Ni<sub>2</sub>Si(100) surface (P4/nmm), 5.1 Å thick
functional: MS1
remark: doubtful: it includes the strain energy of another functional's geometry
surface energy per unit area: 2.1 J/m^2

Ca<sub>2</sub>CuGe<sub>2</sub>(010) surface (C2/m), 4.3 Å thick
functional: LDA
remark: doubtful: it includes the strain energy of another functional's geometry
surface energy per unit area: 1.2 J/m^2

Mg<sub>4</sub>In<sub>4</sub>Sn(001) surface (I4/mmm), 8.8 Å thick
functional: HSE
remark: doubtful: it includes the strain energy of another functional's geometry
surface energy per unit area: 0.6 J/m^2

MgBiO<sub>3</sub>(11-20) surface (R-3), 8.4 Å thick
functional: HSE
surface energy per unit area: 0.8 J/m^2

Cd<sub>3</sub>S<sub>2</sub>Te(010) surface (Fdd2), 6.4 Å thick
functional: GGA-PBEsol
surface energy per unit area: 0.3 J/m^2

Sc<sub>4</sub>TiN<sub>4</sub>(100) surface (I4/m), 7.0 Å thick
functional: HSE
remark: doubtful: it includes the strain energy of another functional's geometry
surface energy per unit area: 1.9 J/m^2

In<sub>2</sub>TeS<sub>4</sub>(100) surface (I4/m), 7.3 Å thick
functional: GGA-PBEsol
surface energy per unit area: 0.2 J/m^2

ZrS2 (P21/m), (100) surface, 9.6 Å film
functional: r²SCAN+rVV10
surface energy per unit area: 0.4 J/m^2

Ti<sub>3</sub>V<sub>2</sub>C<sub>5</sub>(010) surface (C2/m), 6.3 Å thick
functional: r²SCAN+rVV10
surface energy per unit area: 1.8 J/m^2

SrTe<sub>2</sub>(100) surface (I4/mcm), 6.9 Å thick
functional: PBEsol+D3
remark: doubtful: it includes the strain energy of another functional's geometry
surface energy per unit area: 0.6 J/m^2

ordered Ga<sub>0.6</sub>Al<sub>0.4</sub>P<sub>0.8</sub>Sb<sub>0.2</sub>(100) surface (Imm2), 7.9 Å thick
functional: r²SCAN+SOC
remark: doubtful: it includes the strain energy of another functional's geometry
surface energy per unit area: 0.8 J/m^2

La<sub>2</sub>NiAu<sub>2</sub>(010) surface (C2/m), 4.0 Å thick
functional: r²SCAN
surface energy per unit area: 1.0 J/m^2

MgScIrNi(110) surface (F-43m), 6.6 Å thick
functional: HSE
remark: doubtful: it includes the strain energy of another functional's geometry
surface energy per unit area: 1.7 J/m^2

Ti<sub>3</sub>Co<sub>2</sub>Ga<sub>3</sub>(10-10) surface (P-62m), 22.8 Å thick
functional: PET-OMat-S (machine-learned potential)
surface energy per unit area: 2.1 J/m^2

Sc2ZrAl5 (I4/mmm), (100) surface, 8.2 Å film
functional: HSE
remark: doubtful: it includes the strain energy of another functional's geometry
surface energy per unit area: 1.4 J/m^2

Co<sub>3</sub>Al<sub>2</sub>B<sub>2</sub>(100) surface (Cmmm), 5.8 Å thick
functional: vdW-DF-C09
remark: doubtful: it includes the strain energy of another functional's geometry
surface energy per unit area: 3.2 J/m^2

InGa<sub>2</sub>N<sub>2</sub>As(100) surface (Imm2), 6.9 Å thick
functional: MS-B86bl
remark: doubtful: it includes the strain energy of another functional's geometry
surface energy per unit area: 0.5 J/m^2

Pb<sub>6</sub>STe<sub>5</sub>(10-10) surface (P-3m1), 11.7 Å thick
functional: optPBE-vdW
remark: doubtful: it includes the strain energy of another functional's geometry
surface energy per unit area: 0.5 J/m^2

BaZrO3 (R-3c), (11-20) surface, 11.8 Å film
functional: GGA-PBEsol
surface energy per unit area: 1.2 J/m^2

LaPt<sub>2</sub>Ga(10-10) surface (P6<sub>3</sub>/mmc), 15.2 Å thick
functional: HSE
remark: doubtful: it includes the strain energy of another functional's geometry
surface energy per unit area: 1.6 J/m^2

Mg<sub>5</sub>Zr<sub>4</sub>(100) surface (I4/mmm), 9.8 Å thick
functional: WC
remark: doubtful: it includes the strain energy of another functional's geometry
surface energy per unit area: 1.2 J/m^2

InGaTe(11-20) surface (P3m1), 8.3 Å thick
functional: MACE-MPA-0 (machine-learned potential)
surface energy per unit area: 0.3 J/m^2

HfCoSi (P4/nmm), (100) surface, 11.1 Å film
functional: GGA-PBEsol
surface energy per unit area: 2.7 J/m^2

ScZrS (P4/nmm), (100) surface, 7.2 Å film
functional: SG4
remark: doubtful: it includes the strain energy of another functional's geometry
surface energy per unit area: 1.5 J/m^2